Computed values

* MgAgCu2, (100) film, about 10 Å thick ({110} on the underlying tetragonal axes), with Au for the outermost Ag: DFT (PBEsol) electron work function 4.12 eV
* double perovskite Sr2YSbO6 (010), 8.8 Å film: r²SCAN+SOC (remark: doubtful: it includes the strain energy of another functional's geometry) surface energy 1.36 J m-2
* HfV2Ga4 (101) [I4/mmm], 8.0 Å film: r²SCAN+D3(BJ)-ATM+SOC density of states N(E) averaged over approximately EF ± 0.2 eV 0.703 states/eV per atom
* Sr2Zn3As2O2 [I4/mmm], (100) surface, 8.1 Å film: DFT (r2SCAN) E_vac − E_VBM 3.90 eV
* V11Cr (010) [Cmmm], 6.3 Å film: HSEsol density of states N(E) averaged over approximately EF ± 0.2 eV 1.010 states/eV per atom
* SrPb3Ba2B2N6 [I4mm]: vdW-DF3-opt1 (remark: doubtful: the cell and its end members may not have kept one structure) ΔH_mix relative to Sr2BaBN3 (P4/mmm) and Pb2BaBN3 (P4/mmm) -33.58 meV atom⁻¹
* ordered Hg0.375Zn0.625S [Pm], V_S (q = 0) (site 2 of 8), 32-atom cell: AM05 calculated maximum gap around the Fermi energy 1.349 eV, calculated energy gap between occupied and unoccupied states 1.349 eV
* Ga2SeS [R-3m], neutral Ga vacancy (next to 1 Ga and 3 Se), 32-atom cell, from the pure elements: rVV10 defect formation enthalpy ΔHf 2.44 eV
* ScCuIn [P31m]: DFT (PBEsol) density of states N(E) averaged over approximately EF ± 0.4 eV 0.488 states/eV per atom
* Ta2Au [Fmmm], (100) surface, 9.1 Å film: rev-vdW-DF2 density of states N(E) averaged over approximately EF ± 0.2 eV 0.987 states/eV per atom
* LaAuSn (110) [F-43m], 7.3 Å film: DFT (PBEsol) surface energy 1.18 J m-2
* Zr3NbCo8 [Cm]: DFT (r2SCAN) (remark: doubtful: the average over energy may be far from the value at the Fermi level itself, and can even change the other way) density of states N(E) averaged over approximately EF ± 0.4 eV 1.234 states/eV per atom
* MoAl12 [Im-3], Ti_Al, 8.33% Ti: r²SCAN+SOC density of states N(E) averaged over approximately EF ± 0.4 eV 0.459 states/eV per atom
* CsLiPbSe2, (001)-oriented film, about 10 Å thick (on the ordered crystal's own axes), with Tl for the outermost Cs: HSE12 calculated Eg 1.78 eV
* ordered Al0.5In0.5S [Pmn2_1]: TASK mh* (harmonic average over directions) 0.541 m_0
* TaNb2Co9 (0001) [R-3m], 18.5 Å film: SOGGA magnetic moment 0.25 μB/atom
* chalcopyrite ZnSnAs2 [I-42d], Ca substituting for Zn, 1 in 8: DFT-LDA substitutional energy -0.46 eV
* Ga6AlAsSb6 [Imm2], Te substituting for Sb (site 3 of 3), 1 in 12: PET-MAD-S 1.6 (machine-learned potential) substitutional energy -0.05 eV
* Ni3Au3Te8 [R-3m], In substituting for Au (6-fold site), 1 in 6: hybrid DFT (HSE06) density of states N(E) averaged over approximately EF ± 0.4 eV 0.454 states/eV per atom
* ScRh2CoB [P4/mmm]: BEEF-vdW density of states N(E) averaged over approximately EF ± 0.4 eV 0.463 states/eV per atom, spin polarisation near the Fermi level -55.18 %, maximum atom-resolved spin moment 0.893 Bohr magnetons
* CoSn2 [I4/mcm]: PBEsol+DMFT calculated Eg 0.00 eV
* CuHg2BS4 (100) [I-4], 13.6 Å film: r²SCAN+rVV10 E_vac − E_VBM 5.81 eV
* CoCuIn3 [P3m1]: SevenNet-0 (machine-learned potential) lowest zone-center optical phonon frequency (negative if imaginary) 73.23 1/cm
* HfRuSi (100) [Pnma], 6.4 Å film: hybrid DFT (HSE06) (remark: doubtful: it includes the strain energy of another functional's geometry) surface energy 2.85 J m-2
* SrPd2Al (010) [Pmmn], 10.3 Å film: mBEEF (remark: doubtful: it includes the strain energy of another functional's geometry) surface energy 1.05 J m-2
* chalcopyrite CuAlS2 [I-42d], Hg_Cu, 6.25% Hg: SOGGA (remark: doubtful: the moment doesn't fit the electron count, so bands are partly filled on this k-mesh) total spin moment ms of the cell 0.749 Bohr magnetons, maximum atom-resolved spin moment 0.209 Bohr magnetons
* Co3Ga4 [R-3m]: PET-OMat-S (machine-learned potential) E_f -0.26 eV atom⁻¹
* ordered LaCsSe0.75S0.25Te [R3m]: DFT (PBEsol) ⟨ε∞⟩ 5.959, mean long-wavelength refractive index 2.441
* Cs3TlK4S4 [Pm]: MN12-SX 50th-percentile optical transition energy 5.847 eV
* GeTe2 (110) [I-42d], 8.3 Å film: BEEF-vdW electron affinity χ 4.31 eV
* Sr2Cu3O5 [Cmmm], Br_O (site 1 of 3), 20% Br: HISS density of states N(E) averaged over approximately EF ± 0.4 eV 0.118 states/eV per atom
* GeTe, sheet: hybrid DFT (HSE06) calculated maximum gap around the Fermi energy 2.419 eV, calculated energy gap between occupied and unoccupied states 2.419 eV